With mBEEF, we obtain for As at the Se position (2-fold site) in Ag₂TeSe₄ (Pbam, No. 55) (1 in 16) (remark: doubtful: it includes the strain energy of another functional's geometry) an energy of substitution of -0.40 eV.

With r²SCAN+D4, we obtain for a neutral vacancy on the Te sublattice in ordered CuGa₀.₅Al₀.₅Te₂ (I-42m, No. 121) (32-atom cell, from the pure elements) (remark: doubtful) a defect formation energy of 3.05 eV.

Calculations on the (11-20) surface of CoAl5 (P-3m1) (8.4 Å film) with DFT (r2SCAN) yield a magnetic moment per atom of 0.17 Bohr magnetons per atom.

With DFT (r2SCAN), we obtain for RuCoGaSi (F-43m, No. 216) a density of states within about 0.4 eV of the Fermi energy of 0.440 states/eV per atom.